formula  space group  case  method  calculated band gap [eV]
CsRbPdSe2(100) surface  #44  t_film = 11.5 Å  HISS  0.7
La3Cu(100) surface  #44  t_film = 9.0 Å  HISS  0.0